First-principles data

We ran RPBE at r2SCAN's lattice on interstitial H adjacent to a substitutional Se dopant in diamond cubic Si (charge 0, C3v symmetry, local vibrational mode: the highest of 2, mainly a stretch of Si-H) and found that its harmonic wavenumber for a supercell of 64 lattice sites with single-k-point sampling is 1816 cm⁻¹. When the band of the skeletal bend at C bonded to Mo and O (mixed with the skeletal bend at Mo bonded to five C and O; the 3rd highest in wavenumber of 4 such; one mode per cell) at the reacting site after the step Mo(CO)6 → Mo(CO)5* + CO on low-cristobalite SiO2(101) (single-silanol coverage: 4.9 nm⁻²) (1.6 nm² cell) is calculated with r2SCAN+rVV10 (remark: such values missed their lab check in r2SCAN+rVV10; the product may have lower forms), the harmonic vibrational frequency is 478 cm⁻¹ and the vibrational wavenumber in the harmonic approximation with hydrogen exchanged for deuterium is 478 cm⁻¹.